{"formula": "periodic stack of TiO₂ and SnO₂ (001) layers sharing one rutile lattice", "case": "7 and 1 cation planes in turn, stress-free, space group Pmna", "xc": "DFT (PBEsol)", "remark": "not checked against measurements", "softest optical mode frequency at Γ (48 atoms per cell, LO-TO splitting not included) [cm^-1]": 38, "ω_max(Γ) (optical modes, 48-atom cell, no LO-TO splitting) [cm^-1]": 788}
{"formula": "anatase-type TiO₂ doped with 2 Ti-site In and 2 O-site F per 8 formula units", "case": "lowest arrangement found, stress-free, space group P-421m", "xc": "DFT (PBEsol)", "remark": "not checked against measurements", "softest optical mode frequency at Γ (24 atoms per cell, LO-TO splitting not included) [cm^-1]": 59, "ω_max(Γ) (optical modes, 24-atom cell, no LO-TO splitting) [cm^-1]": 820}
{"formula": "anatase-type TiO₂ doped with 1 Ti-site Y and 1 O-site F per 16 formula units", "case": "lowest arrangement found, stress-free, space group Pm", "xc": "DFT (PBEsol)", "remark": "not checked against measurements", "softest optical mode frequency at Γ (48 atoms per cell, LO-TO splitting not included) [cm^-1]": 59, "ω_max(Γ) (optical modes, 48-atom cell, no LO-TO splitting) [cm^-1]": 823}
{"formula": "anatase TiO2 with 1 Si for Ti in 8 formula units", "case": "(001) film at +2% biaxial strain, space group P-42m", "xc": "DFT (PBEsol)", "remark": "not checked against measurements", "softest optical mode frequency at Γ (24 atoms per cell, LO-TO splitting not included) [cm^-1]": 40, "ω_max(Γ) (optical modes, 24-atom cell, no LO-TO splitting) [cm^-1]": 790}
{"formula": "perovskite SrTiO3 with 4 Ca for Sr in 8 formula units", "case": "one quasi-random cell, (001) film clamped to the lattice of SrRuO3, space group Pm", "xc": "DFT (PBEsol)", "remark": "not checked against measurements; for one orientation of the dopants", "softest optical mode frequency at Γ (40 atoms per cell, LO-TO splitting not included) [cm^-1]": 36, "ω_max(Γ) (optical modes, 40-atom cell, no LO-TO splitting) [cm^-1]": 810}
{"formula": "anatase-type TiO₂ doped with 1 Ti-site Pb and 2 O-site F per 8 formula units", "case": "lowest arrangement found, stress-free, space group P-42m", "xc": "DFT (PBEsol)", "remark": "not checked against measurements", "softest optical mode frequency at Γ (24 atoms per cell, LO-TO splitting not included) [cm^-1]": 53, "ω_max(Γ) (optical modes, 24-atom cell, no LO-TO splitting) [cm^-1]": 820}
{"formula": "CaSnO₃ crystallized in a perovskite lattice", "case": "stress-free, space group Pnma", "xc": "DFT (PBEsol)", "remark": "not checked against measurements", "softest optical mode frequency at Γ (20 atoms per cell, LO-TO splitting not included) [cm^-1]": 94, "ω_max(Γ) (optical modes, 20-atom cell, no LO-TO splitting) [cm^-1]": 691}
{"formula": "a (110) superlattice of rutile TiO2 and HfO2", "case": "2 and 2 cation planes in turn, stress-free, space group P-1", "xc": "DFT (PBEsol)", "remark": "not checked against measurements", "softest optical mode frequency at Γ (48 atoms per cell, LO-TO splitting not included) [cm^-1]": 46, "ω_max(Γ) (optical modes, 48-atom cell, no LO-TO splitting) [cm^-1]": 827}